Simulation summary

We ran MACE-MPA-0 (machine-learned potential) on Sn2ZnY in P4/nmm, tetragonal (-0.5% biaxial strain parallel to (001)) and found that its frequency of the lowest Γ-point optical mode (negative values denote imaginary frequencies) is 49.00 cm⁻¹. We ran MACE-MPA-0 (machine-learned potential) on AuPdSrSi2 in I-4m2, tetragonal (remark: without LO-TO splitting) and found that its top zone-centre optical mode is 314 cm⁻¹.